compound & symmetry & system & functional & calculated band gap [eV] \\
\hline
Rh3Ni2Cu & P3m1 & - & DFT-r2SCAN & 0.00 \\
MgHf₂B₆ & P6/mmm & on the lattice of MgNb2B6 & DFT-r2SCAN & 0.00 \\
Sr₄Hf₃O₁₀ & I4/mmm & - & DFT-HSE06 & 5.24 \\
SrB₂S₄ & R3̄ & +1% biaxial strain in the (0001) plane & DFT-HSE06 & 4.03 \\
Zn2SeO & P-4m2 & - & DD-RSH-CAM & 1.96 \\
V₂Ru₃Ir₃ & R3̄m & - & HSE12s & 0.00 \\
InAl₄Sb₅ & Imm2 & - & evGW0@r²SCAN & 1.64 \\
Li₂MoSe₄ & Fd3̄m & - & DFT-r2SCAN & 0.63 \\
IBr₃ & P1̄ & at 2 GPa & r²SCAN+D3(BJ) & 1.07 \\
Ge₂SnTe₄ & C2/m & -2.4% biaxial strain in the (001) plane & DFT-HSE06 & 0.00 \\
Sc₂Ti₂O₇ & Fd3̄m & - & DFT-HSE06 & 3.96 \\
Ag₂Ge₄O₉ & Pca2₁ & - & DFT-r2SCAN & 1.16 \\
Pb2HgSTeSe & Cm & - & r²SCANh & 0.82 \\
TaMoAsP & Imm2 & -0.75% uniaxial strain along [100] & DFT-r2SCAN & 0.00 \\
LaYAl₂ & Amm2 & - & DFT-HSE06 & 0.00 \\
K2CdTiO4 & I-4 & - & DFT (LDA) & 3.01 \\
CrCoCuCd & P4/nmm & - & DFT-r2SCAN & 0.00 \\
CoPtBr₆ & C2/m & spins ferromagnetic & DFT-HSE06 & 2.12 \\
PtNi₃Se₆ & R3 & - & DFT-r2SCAN & 0.00 \\
HP1-silicon disulfide & - & -3.6% uniaxial strain along [001] & HSE06+D3 & 4.38 \\
Y₇LuC₃N & R3m & at 1.5 GPa & r²SCAN+SOC & 0.00 \\
C₁₃H₁₀N₄Te₅ & C2 & - & HSE06+D3 & 1.97 \\
Ba₂FeCu₃Ga₁₀ & Cm & at 2.5 GPa & DFT-HSE06 & 0.00 \\
CaPt₄Ag & F4̄3m & - & HISS & 0.00 \\
GeSi₂ & P3̄m1 & +2.4% biaxial strain in the (0001) plane, other dimensions held & rSCAN & 0.38 \\
Rh₅AgP & P4/mmm & on the lattice of Pd5AgP & DFT-PBEsol & 0.00 \\
LaB₆ (lanthanum hexaboride) & Pm3̄m & on the lattice of CaB6 & DFT-HSE06 & 0.00 \\
MgSnO2 & Imma & - & HSEsol & 2.38 \\
Pb₄SnSTe₄ & I4/mmm & -2.4% uniaxial strain along [001] & DFT-HSE06 & 0.60 \\
LaSH & P6̄m2 & at 6 GPa & GW (G0W0 from HSE06) & 3.33 \\
Mg₂CrTaN₄ & P2/m & - & DFT-HSE06 & 1.47 \\
Mg₂SnBeSe₄ & C2/m & - & GW (G0W0 from r²SCAN) & 0.82 \\